* SnTiS$_3$Se in P3m1, neutral interstitial S ($\mathrm{S_{i}}$), 24-atom host supercell: PBE+D3(BJ) calculated HOMO-LUMO energy gap ΔE$_{HL}$ 0.000 eV
* SnMgO$_2$ in P2$_1$/m: r²SCAN (remark: doubtful: it includes the strain energy of another functional's geometry) heat of formation -2.03 eV per atom